r²SCAN+rVV10 gives a surface Si atom (bonded to 3 O, and to O of the adsorbate; 0.5 Å below the adsorbate-free surface's top heavy atom) beside reacted acetylacetone (enol) (turned into C5H9O2 (with H from the slab, on Si)) on α-cristobalite SiO2(101) containing 4.9 Si–H bonds per nm² (θ = 0.61 nm⁻²) (remark: other products may be lower) a shortest Si–O bond of 1.61 Å, a largest bond length d(Si–O) of 1.62 Å and a silicon–oxygen bond distance to the adsorbate of 1.62 Å.

r²SCAN gives an In atom (bonded to 5 O; 3.02 Å from the defect) at interstitial H (charge -1; as H on metal; nearest metals Zn at 1.7 Å, In at 2.1 Å, In at 3.0 Å, Zn at 3.3 Å and In at 3.9 Å) in amorphous In-Zn oxide (In:Zn = 2:1) (remark: such values missed their lab check, which had only other elements; a learned potential made the glass; usually not the lowest form at this charge) a ¹¹⁵In nuclear quadrupole coupling constant (C_Q) of 272 MHz and a η (EFG) of 0.73.

PBEsol on HSE06 geometries gives the H_{i}–Y_{Hf} pair in ordered Hf0.5Zr0.5O2 (Pc, no. 7) (polar orthorhombic phase, Hf and Zr in alternate (001) planes, charge -1, spin 1/2, about C1 symmetry, nucleus: Zr with 7 O at 2.10 to 2.30 Å and 1 H at 2.57 Å, with the most spin) (remark: this charge is never the stable one) a spin density integrated over the atom's Voronoi cell of 0.269 electrons.

LC-ωPBE-D3(BJ)/SMD//B3LYP-D4 predicts that the aqueous cleavage of the Si-N bond of SiF3-NHSiF3 (a cluster model of silicon nitride) by OH⁻ (3 further explicit waters, etchant at 1 mol/L, associative path) (remark: this method missed its lab check; ωB97M-V's Si-N barriers are far below those from measured etch rates) has a Gibbs energy of activation at 25 °C taken as the largest increase from the reactants or any preceding minimum of 80.3 kJ mol⁻¹ and a log10 of the pseudo-first-order Eyring rate constant per bond in s⁻¹ at 25 °C and 1 mol/L etchant of -1.3.

G0W0@ωB97X-D3(BJ)//ωB97X-D3(BJ) predicts that gaseous TaFCl4 (name: tetrachlorofluorotantalum) (remark: not checked against measurements) has an IE of occupied level 1, numbered from the top with degenerate levels merged of 11.7 eV, an IE of occupied level 2, numbered from the top with degenerate levels merged of 12.5 eV, an IE of occupied level 3, numbered from the top with degenerate levels merged of 12.6 eV, an IE of occupied level 4, numbered from the top with degenerate levels merged of 12.9 eV, an IE of occupied level 5, numbered from the top with degenerate levels merged of 13.5 eV and an IE of occupied level 6, numbered from the top with degenerate levels merged of 13.6 eV.

DD-PBE0 gives interstitial H in a non-crystalline In-W-Zn mixed oxide (In:W:Zn = 3:1:2 by moles of metal) (N = 155 atoms, sample 4, EF − E_CBM = 0, with respect to ½H2) (remark: a learned potential made the glass; not checked against measurements; includes a lasting rearrangement of the glass) a most-stable-site formation energy (charge -1, OH plus two adjacent trapped electrons) of -0.84 eV.

transition-state theory on rev-vdW-DF2//r²SCAN+rVV10 predicts that the reaction SiH2Cl2(g) → SiHCl2* + H* (dissociative adsorption) at two top atoms that face each other across a trough (bare Si and bare Si) on hydrogen-passivated silicon (110) surface outside the reaction site (1.25 nm² slab cell) (remark: r2SCAN+rVV10 missed its lab check on barriers; a barrierless path may exist) has a decadic logarithm of the rate per available site in 1/s, from the gas phase over the barrier, at 1 Torr and 400 °C of 3.8, a decadic logarithm of the rate per available site in 1/s, from the gas phase over the barrier, at 1 Torr and 600 °C of 3.4, a decadic logarithm of the rate per available site in 1/s, from the gas phase over the barrier, at 1 Torr and 800 °C of 3.2 and a decadic logarithm of the rate per available site in 1/s, from the gas phase over the barrier, at 1 Torr and 1000 °C of 3.1.

r²SCAN+rVV10//rev-vdW-DF2 predicts that adsorbed CH3C(CH3)NCCH3 on Al-terminated Ni2Al3(10-11) (remark: the same calculation in rev-vdW-DF2 missed its lab check) has a formation energy (gas-phase references: CH4, NH3, H2) of 4.20 eV.

PBEsol on HSE06 geometries gives Cu_{La} in hexagonal lanthanum sesquioxide (charge -1, spin 1/2, about Cs symmetry, nucleus: Cu with 4 O at 1.93 to 2.12 Å and 2 La at 3.20 Å, part of the defect and with the most spin) a spin density integrated over the atom's Voronoi cell of 0.521 electrons.

PBEsol on rescaled r²SCAN geometries gives an added hydrogen atom in amorphous W2C (single cell, lowest-energy site, W neighbors at 1.86, 1.86 and 1.89 Å, no ZPE) (remark: not checked against measurements; a learned potential made the glass) a dissolution energy per atom from gaseous H2 at the most stable site of -0.38 eV.

HSE06 (partly with r²SCAN force constants) + T-matrix predicts that Cu_{i} in cubic diamond (carbon) (in the q = +1 charge state) (remark: not checked against measurements; from a small supercell, whose images affect the defect strongly) has a f_res,min from the phonon scattering phase shifts, sharp or broad resonance of 3.1 THz.

r²SCAN+rVV10//rev-vdW-DF2 gives CHOH adsorbed on Ru(0001) precovered with 5.9 O per nm² (1.02 nm² cell) (remark: the same calculation in rev-vdW-DF2 missed its lab check on clean surfaces; an adsorbed state may be short-lived) a ΔΔE_ads vs. clean surface (positive = weaker binding) of 0.03 eV.

r²SCAN+rVV10 gives the reaction P=O + H2 → P(H)-OH of one molecule with one P=O bond in phosphosilicate glass (PSG) with P:Si = 1:8 (Si32P4O74 model) (at one 1.45 Å bond picked for a low product, with the attacked P bonded to 4 O, and the double bond's O to 1 P, at the transition state) (remark: the glass is a bond-switching model; other bonds change too; the highest of 2 saddles; a higher saddle may lie on the way) a Bader charge on the attacked P atom of 3.65 e, an atoms-in-molecules (AIM) charge of the double bond's oxygen of -1.43 e, a QTAIM charge of the molecule's attacking H atom of -0.61 e and a QTAIM charge of the transferred H atom of 0.69 e.

r²SCAN predicts that an O vacancy near the SiO2/polar-Al0.25Ga0.75N interfaces (2.6 Å on the a-SiO2 side of interface 1, Al0.25Ga0.75N(0001) metal face, site bonded to 2 Si atoms) (remark: one site in one model; the same calculation in HSE06 missed its lab check) has an effective U for charge state +1 of -0.81 eV.

r²SCAN on HSE06 geometries gives the La_{Hf}–La_{Hf} pair in o-hafnium(IV) oxide (Pca2_1, no. 29) (charge -1, spin 1/2, about C1 symmetry, nucleus: Hf with 7 O at 2.10 to 2.15 Å, 2.13 Å from the atom with the most spin) (remark: this charge is never the stable one; the defect's images may have set the spin's place; the electron may be partly the host's own; the isotropic part lacks core polarization) an A_iso(¹⁷⁷Hf) of -15.7 MHz and a ¹⁷⁷Hf dipolar HFC A_dip (A∥ = A_iso + 2A_dip) of -0.46 MHz.

PBEsol ΔSCF on HSE06 geometries predicts that a Hf atom (bonded to 5 O at 2.04 to 2.40 Å and 1 N at 2.04 Å; bonded to the added N; 2.4 Å into the amorphous HfO2 from the interface) at an O vacancy with added N (charge -1; 1.0 Å into the amorphous HfO2 from the interface) in a stack of amorphous HfO2 on an amorphous InGa3Zn2O8 substrate (remark: atoms' shifts narrowly missed their lab check; one small model of the interface; the frozen core made Hf's shifts 21% too large in test molecules) has a XPS binding-energy shift of Hf 4f from the same atom's defect-free value of -0.69 eV, an initial-state component of the Hf 4f CLS vs. the same atom in the defect-free cell of -0.61 eV and a final-state term of ΔEB(Hf 4f) relative to the same atom in the defect-free model of -0.08 eV.